Simulation summary

tetragonal Ag$_5$ZnIn (space group P4/mmm, #123) was studied in r²SCAN, where its small-sphere absorption in water over the 400–700 nm range equals 27 μm²/μm³ and its small-sphere absorption in water over the 700–1350 nm range equals 0.86 μm²/μm³.
Within r²SCAN, cubic La$_6$In$_2$CO (space group Fm$\bar{3}$m, #225) is found to have a small-sphere absorption in water over the 400–700 nm range of 22 μm²/μm³ and a small-sphere absorption in water over the 700–1350 nm range of 4.1 μm²/μm³.
LaRh2PdGa4 (space group R-3m) was studied in r²SCAN, where its small-sphere absorption in water over the 400–700 nm range equals 20 μm²/μm³ and its small-sphere absorption in water over the 700–1350 nm range equals 6.0 μm²/μm³.
Within r²SCAN, tetragonal Ce$_2$NiO$_2$Se$_2$ (space group P$\bar{4}$m2, #115) is found to have a small-sphere absorption in water over the 400–700 nm range of 14 μm²/μm³ and a small-sphere absorption in water over the 700–1350 nm range of 8.8 μm²/μm³.
orthorhombic Sr$_2$Pd$_2$Ge (space group Fdd2, #43) was studied in r²SCAN, where its small-sphere absorption in water over the 400–700 nm range equals 24 μm²/μm³ and its small-sphere absorption in water over the 700–1350 nm range equals 4.5 μm²/μm³.
tetragonal TiNb (space group P4/nmm, #129) was studied in r²SCAN, where its small-sphere absorption in water over the 400–700 nm range equals 16 μm²/μm³ and its small-sphere absorption in water over the 700–1350 nm range equals 3.8 μm²/μm³.
Within r²SCAN, rhombohedral Li$_2$SrAg$_2$Sb$_2$ (space group R$\bar{3}$m, #166) is found to have a small-sphere absorption in water over the 400–700 nm range of 11 μm²/μm³ and a small-sphere absorption in water over the 700–1350 nm range of 0.85 μm²/μm³.
Within r²SCAN, tetragonal ordered In$_{0.2}$Ga$_{0.4}$Al$_{0.4}$ (space group P4/mbm, #127) is found to have a small-sphere absorption in water over the 400–700 nm range of 2.3 μm²/μm³ and a small-sphere absorption in water over the 700–1350 nm range of 0.75 μm²/μm³.
tetragonal MnCoPt$_2$ (space group P4/mmm, #123) was studied in r²SCAN, where its small-sphere absorption in water over the 400–700 nm range equals 11 μm²/μm³ and its small-sphere absorption in water over the 700–1350 nm range equals 4.0 μm²/μm³.
tetragonal Mg$_4$PdAl (space group I422, #97) was studied in r²SCAN, where its small-sphere absorption in water over the 400–700 nm range equals 15 μm²/μm³ and its small-sphere absorption in water over the 700–1350 nm range equals 2.4 μm²/μm³.
Within r²SCAN, cubic Sc$_2$Ir$_6$P (space group Fm$\bar{3}$m, #225) is found to have a small-sphere absorption in water over the 400–700 nm range of 9.7 μm²/μm³ and a small-sphere absorption in water over the 700–1350 nm range of 3.4 μm²/μm³.
Within r²SCAN, orthorhombic Sr$_3$Pd$_2$Ga$_3$ (space group Cmcm, #63) is found to have a small-sphere absorption in water over the 400–700 nm range of 30 μm²/μm³ and a small-sphere absorption in water over the 700–1350 nm range of 5.6 μm²/μm³.